Simulation summary

r2SCAN predicts that C2 Ga1 Si1 V4 [No. 187] has a crystallographic density Dx of 5.887 g/cc, a nearest-neighbor distance averaged over all atoms of 2.164 angstrom, a length of lattice vector a of 2.932 angstrom, a length of lattice vector c of 12.34 angstrom and an average of the 12 shortest interatomic distances from the Si site of 2.733 angstrom.
r2SCAN gives Ag2 Ga2 Zn1 [No. 164] a crystallographic density Dx of 7.797 g/cc, a nearest-neighbor distance averaged over all atoms of 2.591 angstrom, a length of lattice vector a of 4.444 angstrom, a length of lattice vector c of 5.238 angstrom and an average of the 11 shortest interatomic distances from the Ag site of 2.784 angstrom.
r2SCAN predicts that Pb3 S2 Sn1 Te2 [No. 156] (at a pressure of 6 GPa) has a crystallographic density Dx of 8.087 g/cc, a nearest-neighbor distance averaged over all atoms of 2.823 angstrom and an average of the 4 shortest interatomic distances from the Pb site of 2.963 angstrom.
r2SCAN+D3(BJ) predicts that Nb1 S1 Te1 [No. 10] has a crystallographic density Dx of 6.029 g/cc, a nearest-neighbor distance averaged over all atoms of 2.581 angstrom, an average distance d_avg from Te to the 3 nearest atoms of 2.801 angstrom and an average distance d_avg from S to the 3 nearest atoms of 2.471 angstrom.